DFT results

With PBEsol with a finer k-mesh on r2SCAN+rVV10 geometries, we obtain for a shorted MIM capacitor with Pt(110) electrodes and a tetragonal (P42/nmc) HfO2(100) dielectric (8 cation planes, same lattice as the polar phase, pseudocubic indices, fourfold axis parallel to the film plane along the polar phase's long axis, fcc Pt electrodes strained onto the film, abrupt monodomain) (remark: not checked against measurements; the electrode is strained by up to 6.2%; the film didn't stay uniform, so its phase and any polarization are only the starting ones; an electrode reconstructed; an electrode reconstructed in the reference capacitor) a change in the capacitor's total energy on going from the polar film to this phase of 54 meV per formula unit. Calculations on a shorted capacitor of tetragonal (P42/nmc) HfO2 (100) between O-ended IrO2(100) electrodes (8 cation planes thick, clamped to the polar phase's lattice, pseudocubic indices, fourfold axis in the plane along the polar phase's long axis, rutile IrO2 strained to fit the film, abrupt single-domain model) with PBEsol with a finer k-mesh on r2SCAN+rVV10 geometries (remark: not checked against measurements; the electrode is strained by up to 5.1%; the film didn't stay uniform, so its phase and any polarization are only the starting ones; an electrode reconstructed; the reference film became distorted at an interface) yield a change in the capacitor's total energy on going from the polar film to this phase of -6 meV per formula unit. Calculations on a shorted MIM capacitor with Pt(110) electrodes and a tetragonal (P42/nmc) Hf0.5Zr0.5O2(100) dielectric (8 cation planes thick, ordered alloy, clamped to the polar phase's lattice, pseudocubic indices, fourfold axis in the plane along the polar phase's long axis, fcc Pt strained to fit the film, abrupt single-domain model) with PBEsol with a finer k-mesh on r2SCAN+rVV10 geometries (remark: not checked against measurements; the electrode is strained by up to 5.7%; an electrode reconstructed; an electrode reconstructed in the reference capacitor) yield a change in the capacitor's total energy on going from the polar film to this phase of 31 meV per formula unit. With spin-polarized r2SCAN+rVV10 on geometries relaxed without spin, we obtain for a short-circuit capacitor model of (001) HfO2 in the monoclinic P21/c structure, contacted on both sides by RuO2(100) with O termination (8 cation planes thick, clamped to the polar phase's lattice, twofold axis a along the polar phase's long axis, rutile RuO2 strained to fit the film, single domain) (remark: not checked against measurements; an electrode reconstructed; an interface reacted; an energy is sensitive to spin; an electrode reconstructed in the reference capacitor) a change in the capacitor's total energy on going from the polar film to this phase of 12 meV per formula unit. With PBEsol on r2SCAN+rVV10 geometries, we obtain for a TiN(111)/t-Hf0.5Zr0.5O2(100)/TiN(111) capacitor (P42/nmc film, N-terminated electrodes) under short-circuit boundary conditions (8 cation planes thick, ordered alloy, clamped to the polar phase's lattice, pseudocubic indices, fourfold axis in the plane along the polar phase's long axis, rock-salt TiN strained to fit the film, abrupt single-domain model) (remark: not checked against measurements; the film didn't stay uniform, so its phase and any polarization are only the starting ones; an electrode reconstructed; an electrode reconstructed in the reference capacitor) a change in the capacitor's total energy on going from the polar film to this phase of 49 meV per formula unit.